DFT results

compound, space group, method, result
Ba1 Ce1 I1 O2, #63, hybrid DFT (HSE06), calculated minimum direct band gap 2.56 eV
Ge1 Ni6 Zn2, #189, DFT (r2SCAN), ρλ product along the least favorable axis 11.2 ×10⁻¹⁶ Ω m²
Ag2 Hg1 I2 S1, #36, hybrid DFT (HSE06), calculated energy gap 2.4 eV
Al1 Cu1 S1 Te1, #9, DFT (r2SCAN), conduction-band effective mass at 15° from the normal to the (001) plane 0.31 mₑ; m_e* (15° from [100]) 0.32 mₑ; electron effective mass along b 0.34 mₑ
Ba1 Cu1 Ge1 Ni1, #160, DFT (r2SCAN), plasma frequency 3.92 eV; RMS Fermi velocity 5.50 ×10⁵ m/s; product of electrical resistivity ρ and carrier mean free path λ 19.6 ×10⁻¹⁶ Ω m²; minimum plasma energy ħω_p 1.34 eV; Drude plasma energy (maximum over directions) 4.71 eV; electrical resistivity times electron mean free path (ρ·λ) for transport along the best axis 14.2 ×10⁻¹⁶ Ω m²
Mg1 Mn1 Se2, #166, DFT (r2SCAN), density-of-states mass of conduction electrons 0.53 mₑ; effective density of states in the conduction band at 300 K 9.7e+18 cm^-3; E(next same-spin CB) − E(lowest CB) 0.00 eV; hole mass 0.90 mₑ; valence-band density-of-states effective mass 3.4 mₑ; N_v at 300 K 1.6e+20 cm^-3
C4 Mn1 Sc3, #71, hybrid DFT (HSE06), calculated energy gap 0.0 eV
tau-phase Tm2Ni21B6, -, DFT (r2SCAN), bulk modulus B_0 222 GPa
Ge3 Lu5 O1, #193, DFT (r2SCAN), EFG V_zz (Ge) 6.97 ×10²¹ V/m²; (V_xx − V_yy)/V_zz at the Ge site 0.16; unsigned quadrupole coupling constant (QCC) of Ge 33.0 MHz; highest ν_NQR(Ge) 5.49 MHz; EFG V_zz (O) 0.91 ×10²¹ V/m²; (V_xx − V_yy)/V_zz at the O site 0.00
Rh4Ir5, I4/mmm, DFT (r2SCAN), average interband ε₂ between 800 and 2500 nm 74
C10H11NO4S, #2, r²SCAN+rVV10, number of electrons in occupied 2p states per C atom 2.8; barycentre of the filled part of the C 2p band referenced to the valence band edge E_v -4.85 eV; number of electrons in occupied 1s states per H atom 0.6; barycentre of the filled part of the H 1s band referenced to the valence band edge E_v -5.23 eV; number of electrons in occupied 2p states per O atom 4.5; barycentre of the filled part of the O 2p band referenced to the valence band edge E_v -4.06 eV
rubidium hexachloroplatinate, #225, hybrid DFT (HSE06), calculated energy gap 3.2 eV